orthorhombic TaNbRh2Pt2Zn2 (C222) by WC => N(E) within ~0.2 eV of E_F 0.395 states/eV per atom